Compound  System  Functional  Remark  Result
3C-SiC (F-43m) with S on 3.12% of the Si sites (1.5×10²¹ cm⁻³)  periodic array of neutral dopants, at the undoped r2SCAN lattice, site symmetry 3m, no spin-orbit coupling  LAK on r2SCAN geometries  not checked against measurements; the conduction band edge is ill-defined  shift of the lowest split CBM level upon doping -1.065 eV; spectral weight of the lowest level of the split conduction band edge 11 %; shift with doping of the next-to-lowest level of the split conduction band minimum (CBM) 0.040 eV; spectral weight of the second-lowest level formed by splitting of the conduction band edge E_c 66 %; doping-induced shift of the third-lowest sublevel of the split conduction band edge 0.371 eV; percentage spectral weight of the third-lowest split CBM level 10 %
4H-SiC (space group P6₃mc) in which Cd replaces 6.25% of the C atoms (3.0×10²¹ cm⁻³)  neutral dopants periodically arranged on hexagonal sites (4 Si neighbors, symmetry 3m), undoped lattice constants from r2SCAN, SOC omitted  TASK on r2SCAN geometries  not checked against measurements; the structure may be peculiar to so small a cell; another form is close in energy, and other methods may prefer it; the conduction band edge is ill-defined  shift of the lowest split CBM level upon doping -2.699 eV; spectral weight of the lowest level of the split conduction band edge 13 %; shift with doping of the next-to-lowest level of the split conduction band minimum (CBM) 0.297 eV; spectral weight of the second-lowest level formed by splitting of the conduction band edge E_c 10 %; doping-induced shift of the third-lowest sublevel of the split conduction band edge 0.369 eV; percentage spectral weight of the third-lowest split CBM level 50 %
2H-MoSe₂ (P63/mmc) with a substitutional Os_Mo density of 6.7×10²⁰ cm⁻³ (4.17% of the Mo sublattice)  bulk, supercell with neutral dopants, fixed undoped r2SCAN+rVV10 lattice, Wyckoff site symmetry mm2, spin-orbit coupling omitted  LAK on r2SCAN+rVV10 geometries  not checked against measurements; another form is close in energy, and other methods may prefer it  shift of the lowest split CBM level upon doping -0.094 eV; spectral weight of the lowest level of the split conduction band edge 49 %; shift with doping of the next-to-lowest level of the split conduction band minimum (CBM) 0.011 eV; spectral weight of the second-lowest level formed by splitting of the conduction band edge E_c 30 %; doping-induced shift of the third-lowest sublevel of the split conduction band edge 0.072 eV; percentage spectral weight of the third-lowest split CBM level 7 %
wurtzite CdSe (P6₃mc) containing 1.1×10²¹ cm⁻³ of Ga on the Cd site (6.25% substitution)  non-SOC calculation, ordered array of charge-neutral dopants, undoped r2SCAN+rVV10 cell parameters  TASK on r2SCAN geometries  not checked against measurements; its carriers are neither clearly free nor bound; the conduction band edge is ill-defined  shift of the lowest split CBM level upon doping -0.417 eV; spectral weight of the lowest level of the split conduction band edge 73 %; shift with doping of the next-to-lowest level of the split conduction band minimum (CBM) 0.611 eV; spectral weight of the second-lowest level formed by splitting of the conduction band edge E_c 24 %
Mn-substituted 4H-SiC (P63mc, dopant concentration 7.6×10²⁰ cm⁻³, 1.56% of Si positions)  periodic supercell, dopant charge state q = 0, k site next to 4 C, undoped r2SCAN cell parameters, site point group 3m, SOC not included  HSE06 on r2SCAN geometries  not checked against measurements; another form is close in energy, and other methods may prefer it  energy shift of the lowest minority-spin split CBM level relative to the undoped host -0.043 eV; minority-spin CB edge spectral weight in the lowest split component 81 %; energy of the second-lowest minority-spin CBM-derived level relative to the undoped CBM 0.068 eV; spectral weight of the second-lowest-energy component of the split conduction band minimum in the minority-spin channel 12 %
GaAlAs₂ (P-4m2) containing 1.4×10²¹ Mg atoms/cm³ in place of 12.5% of the Ga atoms  ordered alloy phase, periodic dopants in the neutral charge state, undoped r2SCAN lattice vectors, spin-orbit effects omitted  DFT-r2SCAN  not checked against measurements  shift of the lowest split CBM level upon doping 0.058 eV; spectral weight of the lowest level of the split conduction band edge 49 %; shift with doping of the next-to-lowest level of the split conduction band minimum (CBM) 0.446 eV; spectral weight of the second-lowest level formed by splitting of the conduction band edge E_c 37 %
MgZnO₂ (Pmc21) with 12.5% of the Mg sites occupied by Hf (2.6×10²¹ cm⁻³)  ordered alloy, neutral dopants (periodic supercell), pristine r2SCAN lattice, site symmetry C_s, spin-orbit coupling excluded  LAK on r2SCAN geometries  not checked against measurements; the host is distorted throughout the cell; the conduction band edge is ill-defined  shift of the lowest split CBM level upon doping -0.718 eV; spectral weight of the lowest level of the split conduction band edge 75 %; shift with doping of the next-to-lowest level of the split conduction band minimum (CBM) 1.416 eV; spectral weight of the second-lowest level formed by splitting of the conduction band edge E_c 20 %
heavily Te-doped diamond (Fd-3m, doping concentration 1.4 × 10²¹ cm⁻³, 0.781% of C lattice sites)  neutral dopants in a periodic supercell, lattice constants fixed at the undoped r2SCAN values, 3m site symmetry, without SOC  TASK on r2SCAN geometries  not checked against measurements; another form is close in energy, and other methods may prefer it; the conduction band edge is ill-defined  shift of the lowest split CBM level upon doping -0.717 eV; spectral weight of the lowest level of the split conduction band edge 24 %; shift with doping of the next-to-lowest level of the split conduction band minimum (CBM) -0.078 eV; spectral weight of the second-lowest level formed by splitting of the conduction band edge E_c 50 %; doping-induced shift of the third-lowest sublevel of the split conduction band edge 0.197 eV; percentage spectral weight of the third-lowest split CBM level 20 %
0.781 at.% Se-substituted Ge (Fd-3m, impurity density 3.4×10²⁰ cm⁻³)  periodic neutral impurities, r2SCAN lattice of the undoped host, spin-orbit coupling neglected, conduction band minimum taken at the L point  TASK on r2SCAN geometries  not checked against measurements; its carriers are neither clearly free nor bound  shift of the lowest split CBM level upon doping -0.619 eV; spectral weight of the lowest level of the split conduction band edge 9 %; shift with doping of the next-to-lowest level of the split conduction band minimum (CBM) -0.019 eV; spectral weight of the second-lowest level formed by splitting of the conduction band edge E_c 74 %; doping-induced shift of the third-lowest sublevel of the split conduction band edge 0.207 eV; percentage spectral weight of the third-lowest split CBM level 9 %
germanium-doped cubic BN (space group F-43m), 3.12% N-site substitution, 2.7×10²¹ cm⁻³  neutral dopants in a periodic supercell, lattice constants fixed at the undoped r2SCAN values, 3m site symmetry, without SOC  DFT-r2SCAN  not checked against measurements; another form is close in energy, and other methods may prefer it  energy shift of the lowest minority-spin split CBM level relative to the undoped host -0.060 eV; minority-spin CB edge spectral weight in the lowest split component 31 %; energy of the second-lowest minority-spin CBM-derived level relative to the undoped CBM 0.097 eV; spectral weight of the second-lowest-energy component of the split conduction band minimum in the minority-spin channel 65 %
4H-SiC (space group P6₃mc) in which Mg replaces 6.25% of the C atoms (3.0×10²¹ cm⁻³)  periodic array of neutral dopants, site beside 4 Si (quasi-cubic), at the undoped r2SCAN lattice, site symmetry 1, no spin-orbit coupling  LAK on r2SCAN geometries  not checked against measurements; the structure may be peculiar to so small a cell; another form is close in energy, and other methods may prefer it; the conduction band edge is ill-defined  shift of the lowest split CBM level upon doping -0.799 eV; spectral weight of the lowest level of the split conduction band edge 7 %; shift with doping of the next-to-lowest level of the split conduction band minimum (CBM) -0.173 eV; spectral weight of the second-lowest level formed by splitting of the conduction band edge E_c 23 %; doping-induced shift of the third-lowest sublevel of the split conduction band edge -0.083 eV; percentage spectral weight of the third-lowest split CBM level 13 %
AlAs (space group F-43m) doped with 3.4×10²⁰ cm⁻³ Te occupying 1.56% of the As sublattice  periodic dopants in charge state q = 0, undoped lattice parameters from r2SCAN, w/o SOC  TASK on r2SCAN geometries  not checked against measurements  shift of the lowest split CBM level upon doping -0.130 eV; spectral weight of the lowest level of the split conduction band edge 33 %; shift with doping of the next-to-lowest level of the split conduction band minimum (CBM) -0.016 eV; spectral weight of the second-lowest level formed by splitting of the conduction band edge E_c 67 %
MgZnO2 (Pmc21) with Zr on 12.5% of the Zn sites (2.6×10²¹ cm⁻³)  ordered alloy, periodic array of neutral dopants, at the undoped r2SCAN lattice, no spin-orbit coupling  LAK on r2SCAN geometries  not checked against measurements; the host is distorted throughout the cell; the conduction band edge is ill-defined  shift of the lowest split CBM level upon doping -1.468 eV; spectral weight of the lowest level of the split conduction band edge 32 %; shift with doping of the next-to-lowest level of the split conduction band minimum (CBM) 1.263 eV; spectral weight of the second-lowest level formed by splitting of the conduction band edge E_c 46 %
2H-MoS2 (P63/mmc) with Br on 1% of the S sites (3.7×10²⁰ cm⁻³)  bulk layered crystal, periodic array of neutral dopants, at the undoped r2SCAN+rVV10 lattice, site symmetry m, no spin-orbit coupling  TASK on r2SCAN+rVV10 geometries  not checked against measurements; another form is close in energy, and other methods may prefer it  shift ΔE of the lowest CBM-derived majority-spin level upon doping -0.103 eV; spectral weight of the lowest CBM-derived majority-spin level 15 %; doping-induced shift of the second-lowest sublevel of the split conduction band edge (majority spin) -0.008 eV; spectral weight of the second-lowest component of the split conduction band edge, spin majority 64 %; doping shift of the third-lowest level of the split conduction-band edge in the majority-spin channel 0.149 eV; third-lowest split CB-edge level spectral weight, majority spin 9 %
2H-WS2 (P63/mmc) with Sb on 2.08% of the S sites (7.7×10²⁰ cm⁻³)  bulk layered crystal, periodic array of neutral dopants, at the undoped r2SCAN+rVV10 lattice, no spin-orbit coupling  LAK on r2SCAN+rVV10 geometries  not checked against measurements  shift of the lowest split CBM level upon doping -0.003 eV; spectral weight of the lowest level of the split conduction band edge 86 %; shift with doping of the next-to-lowest level of the split conduction band minimum (CBM) 0.110 eV; spectral weight of the second-lowest level formed by splitting of the conduction band edge E_c 10 %
2H-MoSe2 (P63/mmc) with Si on 2.08% of the Se sites (6.7×10²⁰ cm⁻³)  bulk layered crystal, periodic array of neutral dopants, at the undoped r2SCAN+rVV10 lattice, no spin-orbit coupling  TASK on r2SCAN+rVV10 geometries  not checked against measurements  shift of the lowest split CBM level upon doping -0.067 eV; spectral weight of the lowest level of the split conduction band edge 31 %; shift with doping of the next-to-lowest level of the split conduction band minimum (CBM) 0.036 eV; spectral weight of the second-lowest level formed by splitting of the conduction band edge E_c 55 %; doping-induced shift of the third-lowest sublevel of the split conduction band edge 0.149 eV; percentage spectral weight of the third-lowest split CBM level 8 %
In_Mg-doped MgZnO₂ (Pmc2_1, 3.12% of Mg sites, 6.6×10^20 cm^-3)  ordered alloy phase, periodic dopants in the neutral charge state, undoped r2SCAN lattice vectors, spin-orbit effects omitted  TASK on r2SCAN geometries  not checked against measurements  shift of the lowest split CBM level upon doping -0.267 eV; spectral weight of the lowest level of the split conduction band edge 90 %; shift with doping of the next-to-lowest level of the split conduction band minimum (CBM) 1.203 eV; spectral weight of the second-lowest level formed by splitting of the conduction band edge E_c 9 %
In2O3 (Ia-3) with Re on 3.12% of the In sites (9.5×10²⁰ cm⁻³)  periodic array of neutral dopants, site beside 6 O, at the undoped r2SCAN lattice, site symmetry -3, no spin-orbit coupling  DFT-r2SCAN  not checked against measurements  shift ΔE of the lowest CBM-derived majority-spin level upon doping -0.377 eV; spectral weight of the lowest CBM-derived majority-spin level 10 %; doping-induced shift of the second-lowest sublevel of the split conduction band edge (majority spin) 0.042 eV; spectral weight of the second-lowest component of the split conduction band edge, spin majority 89 %
2H-MoS₂ (P63/mmc) with a substitutional Br_S density of 5.8×10²⁰ cm⁻³ (1.56% of the S sublattice)  bulk layered crystal, periodic neutral dopants, undoped r2SCAN+rVV10 lattice, site symmetry m, no SOC  TASK on r2SCAN+rVV10 geometries  not checked against measurements; another form is close in energy, and other methods may prefer it  shift ΔE of the lowest CBM-derived majority-spin level upon doping -0.452 eV; spectral weight of the lowest CBM-derived majority-spin level 9 %; doping-induced shift of the second-lowest sublevel of the split conduction band edge (majority spin) -0.122 eV; spectral weight of the second-lowest component of the split conduction band edge, spin majority 12 %; doping shift of the third-lowest level of the split conduction-band edge in the majority-spin channel -0.052 eV; third-lowest split CB-edge level spectral weight, majority spin 38 %
1.56 at.% S-substituted Si (Fd-3m, impurity density 7.7×10²⁰ cm⁻³)  periodic dopants in charge state q = 0, undoped lattice parameters from r2SCAN, w/o SOC  HSE06 on r2SCAN geometries  not checked against measurements; its carriers are neither clearly free nor bound; the conduction band edge is ill-defined  shift of the lowest split CBM level upon doping -0.307 eV; spectral weight of the lowest level of the split conduction band edge 47 %; shift with doping of the next-to-lowest level of the split conduction band minimum (CBM) 0.029 eV; spectral weight of the second-lowest level formed by splitting of the conduction band edge E_c 26 %; doping-induced shift of the third-lowest sublevel of the split conduction band edge 0.280 eV; percentage spectral weight of the third-lowest split CBM level 24 %
Re-substituted β-Ga₂O₃ (C2/m, Re on Ga sites, Re/(Re+Ga) = 8.33 at.%, 3.2×10²¹ cm⁻³)  neutral dopants periodically arranged on sites with 6-fold oxygen coordination, undoped lattice constants from r2SCAN, SOC omitted  HSE06 on r2SCAN geometries  not checked against measurements  energy shift of the lowest minority-spin split CBM level relative to the undoped host -0.394 eV; minority-spin CB edge spectral weight in the lowest split component 11 %; energy of the second-lowest minority-spin CBM-derived level relative to the undoped CBM 0.267 eV; spectral weight of the second-lowest-energy component of the split conduction band minimum in the minority-spin channel 85 %
Zn2SnO4 (P4122) with Sb on 12.5% of the Zn sites (3.1×10²¹ cm⁻³)  periodic array of neutral dopants, site beside 4 O, at the undoped r2SCAN lattice, site symmetry 2, no spin-orbit coupling  TASK on r2SCAN geometries  not checked against measurements  shift of the lowest split CBM level upon doping -2.628 eV; spectral weight of the lowest level of the split conduction band edge 34 %; shift with doping of the next-to-lowest level of the split conduction band minimum (CBM) 0.505 eV; spectral weight of the second-lowest level formed by splitting of the conduction band edge E_c 58 %
Zn₂SnO₄ (P₄₁₂₂) doped to 1.5×10²¹ cm⁻³ with Sb on the Zn sublattice (6.25% of sites)  charge-neutral periodic doping, site bonded to 4 oxygen atoms, cell fixed to the undoped r2SCAN lattice, dopant site symmetry 2, no spin-orbit interaction  DFT-r2SCAN  not checked against measurements  shift of the lowest split CBM level upon doping -1.443 eV; spectral weight of the lowest level of the split conduction band edge 40 %; shift with doping of the next-to-lowest level of the split conduction band minimum (CBM) 0.581 eV; spectral weight of the second-lowest level formed by splitting of the conduction band edge E_c 57 %
AlN (P63mc) with Pb on 2.78% of the Al sites (1.3×10²¹ cm⁻³)  periodic array of neutral dopants, at the undoped r2SCAN lattice, no spin-orbit coupling  LAK on r2SCAN geometries  not checked against measurements; the conduction band edge is ill-defined  energy shift of the lowest minority-spin split CBM level relative to the undoped host -1.776 eV; minority-spin CB edge spectral weight in the lowest split component 22 %; energy of the second-lowest minority-spin CBM-derived level relative to the undoped CBM 0.226 eV; spectral weight of the second-lowest-energy component of the split conduction band minimum in the minority-spin channel 76 %
AlAs (space group F-43m) doped with 6.8×10²⁰ cm⁻³ C occupying 3.12% of the As sublattice  periodic dopants in charge state q = 0, undoped lattice parameters from r2SCAN, w/o SOC  LAK on r2SCAN geometries  not checked against measurements  shift of the lowest split CBM level upon doping 0.013 eV; spectral weight of the lowest level of the split conduction band edge 66 %; shift with doping of the next-to-lowest level of the split conduction band minimum (CBM) 0.100 eV; spectral weight of the second-lowest level formed by splitting of the conduction band edge E_c 31 %
GaAlAs₂ (P-4m2) doped with oxygen to 3.4×10²⁰ cm⁻³ (1.56% of the arsenic sites)  ordered alloy, periodic array of neutral dopants, at the undoped r2SCAN lattice, site symmetry mm2, no spin-orbit coupling  TASK on r2SCAN geometries  not checked against measurements; another form is close in energy, and other methods may prefer it  shift ΔE of the lowest CBM-derived majority-spin level upon doping -0.397 eV; spectral weight of the lowest CBM-derived majority-spin level 8 %; doping-induced shift of the second-lowest sublevel of the split conduction band edge (majority spin) 0.082 eV; spectral weight of the second-lowest component of the split conduction band edge, spin majority 77 %
AlSb (space group F-43m) doped with 2.7×10²⁰ cm⁻³ S occupying 1.56% of the Sb sublattice  non-SOC calculation, ordered array of charge-neutral dopants, undoped r2SCAN+rVV10 cell parameters  TASK on r2SCAN geometries  not checked against measurements; its carriers are neither clearly free nor bound; the conduction band edge is ill-defined  shift of the lowest split CBM level upon doping -0.144 eV; spectral weight of the lowest level of the split conduction band edge 38 %; shift with doping of the next-to-lowest level of the split conduction band minimum (CBM) 0.040 eV; spectral weight of the second-lowest level formed by splitting of the conduction band edge E_c 57 %
N-doped ZnTe (F-43m, 6.25% of Te sites substituted, 1.1×10²¹ cm⁻³)  non-SOC calculation, ordered array of charge-neutral dopants, undoped r2SCAN+rVV10 cell parameters  DFT-r2SCAN  not checked against measurements  shift of the lowest split CBM level upon doping -0.593 eV; spectral weight of the lowest level of the split conduction band edge 74 %; shift with doping of the next-to-lowest level of the split conduction band minimum (CBM) 0.960 eV; spectral weight of the second-lowest level formed by splitting of the conduction band edge E_c 15 %; doping-induced shift of the third-lowest sublevel of the split conduction band edge 1.321 eV; percentage spectral weight of the third-lowest split CBM level 8 %
Pb-substituted β-Ga₂O₃ (C2/m, Pb on Ga sites, Pb/(Pb+Ga) = 4.17 at.%, 1.6×10²¹ cm⁻³)  neutral dopant in a periodic supercell, site coordinated by 6 O, undoped r2SCAN lattice parameters, C_s site symmetry, without SOC  HSE06 on r2SCAN geometries  not checked against measurements; another form is close in energy, and other methods may prefer it; the conduction band edge is ill-defined  shift ΔE of the lowest CBM-derived majority-spin level upon doping -1.771 eV; spectral weight of the lowest CBM-derived majority-spin level 36 %; doping-induced shift of the second-lowest sublevel of the split conduction band edge (majority spin) 0.560 eV; spectral weight of the second-lowest component of the split conduction band edge, spin majority 62 %
Ge (Fd-3m) with Cd on 3.12% of the Ge sites (1.4×10²¹ cm⁻³)  periodic array of neutral dopants, at the undoped r2SCAN lattice, no spin-orbit coupling, conduction band edge taken at L  LAK on r2SCAN geometries  not checked against measurements  shift of the lowest split CBM level upon doping 0.073 eV; spectral weight of the lowest level of the split conduction band edge 70 %; shift with doping of the next-to-lowest level of the split conduction band minimum (CBM) 0.447 eV; spectral weight of the second-lowest level formed by splitting of the conduction band edge E_c 14 %
2H-MoTe2 (P63/mmc) with N on 1.56% of the Te sites (4.1×10²⁰ cm⁻³)  bulk layered crystal, periodic array of neutral dopants, at the undoped r2SCAN+rVV10 lattice, no spin-orbit coupling  r2SCAN on r2SCAN+rVV10 geometries  not checked against measurements; its carriers are neither clearly free nor bound  energy shift of the lowest minority-spin split CBM level relative to the undoped host 0.048 eV; minority-spin CB edge spectral weight in the lowest split component 77 %; energy of the second-lowest minority-spin CBM-derived level relative to the undoped CBM 0.127 eV; spectral weight of the second-lowest-energy component of the split conduction band minimum in the minority-spin channel 10 %
heavily Te-doped diamond (Fd-3m, doping concentration 2.8 × 10²¹ cm⁻³, 1.56% of C lattice sites)  neutral dopants in a periodic supercell, lattice constants fixed at the undoped r2SCAN values, 3m site symmetry, without SOC  LAK on r2SCAN geometries  not checked against measurements; another form is close in energy, and other methods may prefer it; the conduction band edge is ill-defined  shift of the lowest split CBM level upon doping -0.939 eV; spectral weight of the lowest level of the split conduction band edge 29 %; shift with doping of the next-to-lowest level of the split conduction band minimum (CBM) -0.161 eV; spectral weight of the second-lowest level formed by splitting of the conduction band edge E_c 47 %; doping-induced shift of the third-lowest sublevel of the split conduction band edge 0.147 eV; percentage spectral weight of the third-lowest split CBM level 16 %